Formula; Space group; System; Theory; Remark; Result; lab value
Ga₂PSb; P3m1; -; mBEEF; -; DOS within ~0.2 eV of E_F 0.025 states/eV per atom; -
Mg₃Sc; P6₃/mmc; -; r²SCAN; -; DOS within ~0.2 eV of E_F 0.882 states/eV per atom; -
HfZr2S3Te3; Cm; -; HSE06+D3(BJ); -; DOS within ~0.2 eV of E_F 0.125 states/eV per atom; -
Pd₃B₂; R-3c; -; LDA; -; DOS within ~0.2 eV of E_F 0.169 states/eV per atom; -
SrSi₂; P-3m1; -; OFR2; -; "DOS within ~0.2 eV of E_F 0.190 states/eV per atom; Fermi-surface average of v_F 6.233 10⁵ m/s; total energy with respect to the I41/amd structure 1.18 meV per atom"; -
Sr2ZnAl7; P-4m2; -; mBEEF; -; DOS within ~0.2 eV of E_F 0.213 states/eV per atom; -
NbMoPd; P4/nmm; biaxial ε_∥ = +2%, (001) plane; PBEsol; -; "DOS within ~0.2 eV of E_F 0.730 states/eV per atom; strain energy per atom 13.31 meV per atom; avg. in-plane stress (+ = tension) 6.761 GPa"; -
Pd3In; Pm-3m; -; LDA; -; "DOS within ~0.2 eV of E_F 0.808 states/eV per atom; Fermi-surface average of v_F 3.621 10⁵ m/s"; -
PdNiGe; P4/nmm; +1.5% uniaxial strain along [110]; LDA (VWN); -; DOS within ~0.2 eV of E_F 0.174 states/eV per atom; -
FeB-type HfSi; -; applied [010]–[100] shear of +3.38%; HSE06; -; "DOS within ~0.2 eV of E_F 0.173 states/eV per atom; strain energy per atom 9.558 meV per atom; tangential stress 5.323 GPa"; -
K₂CdF₆; Fm-3m; -; HSE06; doubtful: a missing or small moment may come from starting with too little spin, or none; DOS within ~0.2 eV of E_F 0.813 states/eV per atom; -
Ba₂YS₃; P-3m1; -; HSEsol; -; DOS within ~0.2 eV of E_F 0.275 states/eV per atom; -
MnPd₂In; Fm-3m; under an applied pressure of 5 GPa; r²SCAN; -; "DOS within ~0.2 eV of E_F 0.401 states/eV per atom; Fermi-surface average of v_F 8.570 10⁵ m/s; spin polarization ratio near the Fermi energy -18.01 %; maximum spin magnetic moment on a single atom 4.258 μ_B"; MnPd2In (cubic, Fm-3m) at ambient pressure: ordered moment = 4.3 μB (for Mn, 4.2 K)
BaAsSi; P-6m2; -; rev-vdW-DF2; -; "DOS within ~0.2 eV of E_F 0.459 states/eV per atom; Fermi-surface average of v_F 6.668 10⁵ m/s"; -
Ti₄PAsBiSb; P2/m; biaxial ε_∥ = -1.5%, (001) plane; HISS+SOC; -; "DOS within ~0.2 eV of E_F 0.372 states/eV per atom; strain energy per atom 5.146 meV per atom; avg. in-plane stress (+ = tension) -2.937 GPa"; -
SnZn3Te4; P-43m; -; WC; -; DOS within ~0.2 eV of E_F 0.194 states/eV per atom; -
Ni₂In; Fd-3m; -; HSE12s; -; DOS within ~0.2 eV of E_F 0.680 states/eV per atom; -
ScCu₄In; F-43m; +2.4% strain applied along the [001] axis; HSE06; -; "DOS within ~0.2 eV of E_F 0.073 states/eV per atom; strain energy per atom 3.254 meV per atom; uniaxial stress (tension positive) 3.024 GPa"; -
PbSi₂CGe₂; P3m1; biaxial ε_∥ = +3%, (11-20) plane; r2SCAN+rVV10; -; "DOS within ~0.2 eV of E_F 0.060 states/eV per atom; strain energy per atom 20.51 meV per atom; avg. in-plane stress (+ = tension) 5.189 GPa"; -
Al₅Sn; Cmmm; -; WC; -; DOS within ~0.2 eV of E_F 0.419 states/eV per atom; -
Y₃NiAl₃Ge₂; P-62m; -; GAM; -; DOS within ~0.2 eV of E_F 0.417 states/eV per atom; -
rock salt ZrN; Fm-3m; -2.4% strain applied along the [001] axis; HSE06; -; "DOS within ~0.2 eV of E_F 0.268 states/eV per atom; Fermi-surface average of v_F 12.19 10⁵ m/s; strain energy per atom 13.52 meV per atom; uniaxial stress (tension positive) -15.40 GPa"; -
GaAl3N3As; Amm2; on the lattice of GaAl3N3P; r²SCAN; -; DOS within ~0.2 eV of E_F 0.065 states/eV per atom; -
L12 NbIr₃; -; -; TASK; -; "DOS within ~0.2 eV of E_F 0.325 states/eV per atom; Fermi-surface average of v_F 7.052 10⁵ m/s"; -